Simulation summary

| Formula | Case | Functional | Remark | Result |
|---|---|---|---|---|
| amorphous indium-gallium oxide (1:5 In:Ga) | O atom (bonded to 1 In and 2 Ga at 1.83 to 2.13 Å), defect-free, quenched sample 6 | r²SCAN | such values missed their lab check; a learned potential made the glass | quadrupole coupling C_Q of ¹⁷O 6.12 MHz; field-gradient asymmetry η 0.17 |
| amorphous In-Ga-Zn-O (In:Ga:Zn = 1:2:1) | O atom (bonded to 1 In and 2 Ga at 1.86 to 2.08 Å), defect-free, quenched sample 6 | HSE06 on r2SCAN geometries | such values missed their lab check; a learned potential made the glass | quadrupole coupling C_Q of ¹⁷O 4.98 MHz |
| amorphous indium-gallium oxide (1:2 In:Ga) | O atom (bonded to 1 In and 2 Ga at 1.83 to 2.12 Å) (the lower in coupling of 2 such), defect-free, quenched sample 8 | r²SCAN | such values missed their lab check; a learned potential made the glass | quadrupole coupling C_Q of ¹⁷O 5.66 MHz; field-gradient asymmetry η 0.67 |
| amorphous gallium-zinc oxide (2:1 Ga:Zn) | O atom (bonded to 2 Ga and 1 Zn; 3.45 Å from the defect) at interstitial H (charge +1; as a hydroxyl; nearest metals Ga at 2.3 Å, Ga at 2.4 Å, Ga at 2.6 Å, Zn at 2.6 Å and Zn at 3.0 Å) | HSE06 on r2SCAN geometries | such values missed their lab check; a learned potential made the glass; the sign means little, as η is near 1 | quadrupole coupling C_Q of ¹⁷O 5.12 MHz |
| non-crystalline In2O3 | O atom (bonded to 3 In; 2.98 Å from the defect) at an O vacancy with one H 3.8 Å away (charge -1; as H on metal; the missing O was bonded to 3 In; the metals nearest to the vacant site are In at 1.8 Å, In at 1.9 Å, In at 2.2 Å, In at 3.5 Å and In at 3.5 Å) | HSE06 on r2SCAN geometries | such values missed their lab check; a learned potential made the glass; it may ionize in a larger cell; metals trap two of the electrons, and in HSE06 such forms are almost never as stable as charge +1 | quadrupole coupling C_Q of ¹⁷O 5.70 MHz |
| amorphous gallium-zinc oxide (1:1 Ga:Zn) | O atom (bonded to 1 Ga and 3 Zn; 2.72 Å from the defect) at an O vacancy holding two H (charge 0; as two H on metals; the missing O was bonded to 2 Ga and 1 Zn; nearest metals Ga at 1.7 Å, Ga at 2.0 Å, Zn at 2.4 Å, Zn at 3.0 Å and Zn at 3.3 Å) | r²SCAN | such values missed their lab check; a learned potential made the glass | quadrupole coupling C_Q of ¹⁷O 2.44 MHz; field-gradient asymmetry η 0.75 |
| amorphous In-Zn oxide (In:Zn = 5:1) | O atom (bonded to 4 In; to 3 In without the defect; 2.20 Å from the defect) at an O vacancy with one H 4.1 Å away (charge +1; as H on metal; the missing O was bonded to 4 In; the metals nearest to the vacant site are In at 2.2 Å, In at 2.3 Å, In at 2.5 Å, In at 2.7 Å and Zn at 2.9 Å) | LAK on r2SCAN geometries | such values missed their lab check; a learned potential made the glass; the sign means little, as η is near 1 | quadrupole coupling C_Q of ¹⁷O 0.57 MHz |
| amorphous In-Ga-Zn oxide (In:Ga:Zn = 5:1:3) | O atom (bonded to 2 In and 2 Zn; 3.09 Å from the defect) at interstitial H (charge -1; as a hydroxyl; nearest metals In at 2.3 Å, Zn at 2.5 Å, In at 2.5 Å, In at 2.7 Å and Zn at 3.0 Å) | HSE06 on r2SCAN geometries | such values missed their lab check; a learned potential made the glass; metals trap two of the electrons, and in HSE06 such forms are almost never as stable as charge +1; includes a lasting rearrangement of the glass | quadrupole coupling C_Q of ¹⁷O -1.33 MHz |
| amorphous In-Ga-Zn oxide (In:Ga:Zn = 1:3:6) | O atom (bonded to 1 Ga and 3 Zn; 3.66 Å from the defect) at an O vacancy (charge 0; the missing O was bonded to 1 In, 1 Ga and 2 Zn; nearest metals In at 1.6 Å, Ga at 1.9 Å, Zn at 2.1 Å, Zn at 2.1 Å and Zn at 3.5 Å) | HSE06 on r2SCAN geometries | such values missed their lab check; a learned potential made the glass | quadrupole coupling C_Q of ¹⁷O 2.69 MHz |
| amorphous In-Ga-Zn oxide (In:Ga:Zn = 2:1:2) | O atom (neighbours Ga at 1.91 Å (which has 4 O), In at 2.20 Å (5 O), In at 2.30 Å (6 O), In at 2.50 Å (6 O); 2.46 Å from the defect) at an O vacancy holding one H (charge +1; as H on metal; the missing O was bonded to 2 In and 1 Ga; nearest metals In at 2.0 Å, Ga at 2.0 Å, In at 2.1 Å, Ga at 3.2 Å and Zn at 3.6 Å) | HSE06 on r2SCAN geometries | such values missed their lab check; a learned potential made the glass; includes a lasting rearrangement of the glass | quadrupole coupling C_Q of ¹⁷O -2.46 MHz; field-gradient asymmetry η 0.35 |
| non-crystalline InGaZnO4 | O atom (bonded to 1 In and 3 Zn; 2.90 Å from the defect) at an O vacancy with one H 2.7 Å away (charge -1; as H on metal; the missing O was bonded to 1 In and 3 Zn; the metals nearest to the vacant site are In at 1.4 Å, Zn at 2.2 Å, Zn at 2.4 Å, Zn at 3.0 Å and In at 3.2 Å) | r²SCAN | such values missed their lab check; a learned potential made the glass; metals trap two of the electrons, and in HSE06 such forms are almost never as stable as charge +1; includes a lasting rearrangement of the glass | quadrupole coupling C_Q of ¹⁷O 1.02 MHz; field-gradient asymmetry η 0.57 |
| amorphous gallium-zinc oxide (1:2 Ga:Zn) | O atom (bonded to 1 Ga and 2 Zn; 3.89 Å from the defect) at interstitial H (charge -1; as a hydroxyl; nearest metals Zn at 2.5 Å, Ga at 2.5 Å, Zn at 2.6 Å, Ga at 2.7 Å and Zn at 2.8 Å) | HSE06 on r2SCAN geometries | such values missed their lab check; a learned potential made the glass; it may ionize in a larger cell; metals trap two of the electrons, and in HSE06 such forms are almost never as stable as charge +1 | quadrupole coupling C_Q of ¹⁷O 5.86 MHz |
| amorphous In-Ga-Zn oxide (In:Ga:Zn = 1:4:1) | O atom (bonded to 1 In and 2 Ga; 2.99 Å from the defect) at interstitial H (charge -1; as a hydroxyl; nearest metals Ga at 2.5 Å, Zn at 2.7 Å, In at 2.7 Å, Ga at 3.0 Å and In at 3.0 Å) | LAK on r2SCAN geometries | such values missed their lab check; a learned potential made the glass; it may ionize in a larger cell; metals trap two of the electrons, and in HSE06 such forms are almost never as stable as charge +1; includes a lasting rearrangement of the glass | quadrupole coupling C_Q of ¹⁷O 4.06 MHz |
| amorphous In-Ga-Zn-O (In:Ga:Zn = 2:3:1) | O atom (bonded to 2 In and 1 Ga; 3.58 Å from the defect) at an O vacancy (charge +2; the missing O was bonded to 1 In and 2 Ga; nearest metals Ga at 2.3 Å, Ga at 2.4 Å, In at 2.6 Å, Zn at 2.8 Å and Ga at 3.1 Å) | HSE06 on r2SCAN geometries | such values missed their lab check; a learned potential made the glass; includes a lasting rearrangement of the glass | quadrupole coupling C_Q of ¹⁷O 5.31 MHz |
| amorphous In-Ga-Zn-O (In:Ga:Zn = 1:3:2) | O atom (bonded to 2 Ga and 1 Zn at 1.80 to 2.00 Å), defect-free, quenched sample 6 | HSE06 on r2SCAN geometries | such values missed their lab check; a learned potential made the glass; the sign means little, as η is near 1 | quadrupole coupling C_Q of ¹⁷O 5.61 MHz |
| amorphous indium-zinc oxide (2:1 In:Zn) | O atom (bonded to 1 In and 2 Zn; 2.97 Å from the defect) at interstitial H (charge -1; as H on metal; nearest metals In at 1.8 Å, In at 1.9 Å, Zn at 2.9 Å, In at 3.0 Å and In at 3.2 Å) | r²SCAN | such values missed their lab check; a learned potential made the glass; usually not the lowest form at this charge | quadrupole coupling C_Q of ¹⁷O 4.69 MHz; field-gradient asymmetry η 0.22 |
| amorphous In-Ga-Zn-O (In:Ga:Zn = 3:1:2) | O atom (bonded to 1 In, 1 Ga and 2 Zn; 3.33 Å from the defect) at an O vacancy (charge 0; the missing O was bonded to 1 In and 2 Zn; nearest metals Zn at 1.7 Å, Zn at 1.8 Å, In at 1.8 Å, In at 3.2 Å and Ga at 3.5 Å) | LAK on r2SCAN geometries | such values missed their lab check; a learned potential made the glass; the sign means little, as η is near 1 | quadrupole coupling C_Q of ¹⁷O 1.43 MHz |
| amorphous indium-zinc oxide (1:2 In:Zn) | O atom (bonded to 4 Zn; to 1 In and 4 Zn without the defect; 2.50 Å from the defect) at an O vacancy (charge +2; the missing O was bonded to 3 Zn; nearest metals Zn at 2.1 Å, Zn at 2.2 Å, Zn at 2.8 Å, Zn at 2.8 Å and Zn at 3.2 Å) | r²SCAN | such values missed their lab check; a learned potential made the glass | quadrupole coupling C_Q of ¹⁷O -1.78 MHz; field-gradient asymmetry η 0.61 |
| amorphous gallium-zinc oxide (5:1 Ga:Zn) | O atom (bonded to 2 Ga and 1 Zn; 2.86 Å from the defect) at an O vacancy with two H 2.7 and 4.2 Å away (charge +2; as one H on metal and a hydroxyl; the missing O was bonded to 3 Ga; the metals nearest to the vacant site are Ga at 2.0 Å, Ga at 2.1 Å, Ga at 2.4 Å, Ga at 2.8 Å and Ga at 3.4 Å) | r²SCAN | such values missed their lab check; a learned potential made the glass | quadrupole coupling C_Q of ¹⁷O 6.09 MHz; field-gradient asymmetry η 0.36 |
| amorphous In-Ga-Zn-O (In:Ga:Zn = 2:1:3) | O atom (of a hydroxyl; neighbours Zn at 2.00 Å (which has 4 O), Zn at 2.04 Å (4 O), In at 2.46 Å (6 O); H at 0.995 Å; 1.0 Å from the defect) at interstitial H (charge +1; as a hydroxyl; nearest metals Zn at 2.5 Å, Zn at 2.5 Å, Zn at 2.6 Å, In at 2.7 Å and In at 3.2 Å) | HSE06 on r2SCAN geometries | such values missed their lab check; a learned potential made the glass; includes a lasting rearrangement of the glass | quadrupole coupling C_Q of ¹⁷O -4.48 MHz; field-gradient asymmetry η 0.20 |
| amorphous gallium-zinc oxide (1:5 Ga:Zn) | O atom (bonded to 4 Zn at 1.96 to 2.06 Å) (the higher in coupling of 2 such), defect-free, quenched sample 5 | HSE06 on r2SCAN geometries | such values missed their lab check; a learned potential made the glass | quadrupole coupling C_Q of ¹⁷O 2.64 MHz |
| amorphous In-Ga-Zn-O (In:Ga:Zn = 3:2:1) | O atom (bonded to 1 In and 2 Ga; 1.97 Å from the defect) at interstitial H (charge -1; as a hydroxyl; nearest metals Ga at 2.6 Å, Ga at 2.6 Å, In at 2.6 Å, Ga at 2.6 Å and In at 2.7 Å) | r²SCAN | such values missed their lab check; a learned potential made the glass; it may ionize in a larger cell; metals trap two of the electrons, and in HSE06 such forms are almost never as stable as charge +1; the sign means little, as η is near 1 | quadrupole coupling C_Q of ¹⁷O -4.98 MHz; field-gradient asymmetry η 0.92 |
| amorphous indium-gallium oxide (1:1 In:Ga) | O atom (bonded to 2 In and 1 Ga; 3.05 Å from the defect) at interstitial H (charge +1; as a hydroxyl; nearest metals Ga at 2.3 Å, Ga at 2.5 Å, In at 2.7 Å, In at 2.8 Å and Ga at 3.3 Å) | r²SCAN | such values missed their lab check; a learned potential made the glass; includes a lasting rearrangement of the glass | quadrupole coupling C_Q of ¹⁷O 5.50 MHz; field-gradient asymmetry η 0.41 |
| amorphous indium-gallium oxide (3:1 In:Ga) | O atom (bonded to 4 In at 2.15 to 2.35 Å), defect-free, quenched sample 5 | HSE06 on r2SCAN geometries | such values missed their lab check; a learned potential made the glass | quadrupole coupling C_Q of ¹⁷O 1.99 MHz |
| amorphous In-Ga-Zn oxide (In:Ga:Zn = 1:1:4) | O atom (bonded to 1 In, 1 Ga and 1 Zn; 3.61 Å from the defect) at an O vacancy holding one H (charge -1; as H on metal; the missing O was bonded to 1 In and 2 Zn; nearest metals Zn at 1.6 Å, Zn at 1.8 Å, In at 1.8 Å, Zn at 2.8 Å and In at 2.9 Å) | r²SCAN | such values missed their lab check; a learned potential made the glass; metals trap two of the electrons, and in HSE06 such forms are almost never as stable as charge +1 | quadrupole coupling C_Q of ¹⁷O 4.72 MHz; field-gradient asymmetry η 0.86 |
| non-crystalline Ga2O3 | O atom (bonded to 3 Ga at 1.82 to 2.00 Å) (the lower in coupling of 2 such), defect-free, quenched sample 7 | r²SCAN | such values missed their lab check; a learned potential made the glass | quadrupole coupling C_Q of ¹⁷O 5.90 MHz; field-gradient asymmetry η 0.66 |
| amorphous In-Ga-Zn oxide (In:Ga:Zn = 2:1:1) | O atom (bonded to 2 In and 1 Zn at 1.94 to 2.17 Å), defect-free, quenched sample 8 | HSE06 on r2SCAN geometries | such values missed their lab check; a learned potential made the glass | quadrupole coupling C_Q of ¹⁷O 4.76 MHz |
| amorphous In-Ga-Zn-O (In:Ga:Zn = 10:1:1) | O atom (bonded to 3 In and 1 Ga; 2.65 Å from the defect) at interstitial H (charge -1; as H on metal; nearest metals Zn at 1.9 Å, Ga at 2.0 Å, In at 2.1 Å, In at 3.1 Å and In at 3.1 Å) | r²SCAN | such values missed their lab check; a learned potential made the glass; usually not the lowest form at this charge | quadrupole coupling C_Q of ¹⁷O 2.10 MHz; field-gradient asymmetry η 0.88 |
| amorphous indium-zinc oxide (1:3 In:Zn) | O atom (bonded to 2 In and 2 Zn at 2.04 to 2.17 Å), defect-free, quenched sample 5 | r²SCAN | such values missed their lab check; a learned potential made the glass; the sign means little, as η is near 1 | quadrupole coupling C_Q of ¹⁷O 2.49 MHz; field-gradient asymmetry η 0.95 |
| amorphous In-Zn oxide (In:Zn = 1:1) | O atom (bonded to 2 In and 2 Zn; 2.97 Å from the defect) at an O vacancy (charge 0; the missing O was bonded to 1 In and 2 Zn; nearest metals In at 1.2 Å, Zn at 1.8 Å, Zn at 1.8 Å, In at 3.4 Å and Zn at 3.5 Å) | r²SCAN | such values missed their lab check; a learned potential made the glass; the sign means little, as η is near 1 | quadrupole coupling C_Q of ¹⁷O 1.99 MHz; field-gradient asymmetry η 0.92 |
| amorphous In-Ga-Zn oxide (In:Ga:Zn = 1:1:2) | O atom (bonded to 2 Ga and 1 Zn; 3.62 Å from the defect) at an O vacancy with one H 3.7 Å away (charge -1; as H on metal; the missing O was bonded to 2 Ga and 1 Zn; the metals nearest to the vacant site are Zn at 1.4 Å, In at 1.9 Å, Zn at 2.3 Å, Ga at 3.0 Å and Zn at 3.3 Å) | LAK on r2SCAN geometries | such values missed their lab check; a learned potential made the glass; metals trap two of the electrons, and in HSE06 such forms are almost never as stable as charge +1 | quadrupole coupling C_Q of ¹⁷O 4.61 MHz |
| amorphous In-Ga oxide (In:Ga = 2:1) | O atom (bonded to 2 In and 1 Ga; 2.89 Å from the defect) at an O vacancy holding two H (charge 0; as two H on metals; the missing O was bonded to 2 In and 1 Ga; nearest metals Ga at 1.9 Å, In at 2.0 Å, In at 2.1 Å, In at 3.4 Å and In at 3.8 Å) | LAK on r2SCAN geometries | such values missed their lab check; a learned potential made the glass; the structure isn't a minimum in HSE06; includes a lasting rearrangement of the glass | quadrupole coupling C_Q of ¹⁷O -4.36 MHz |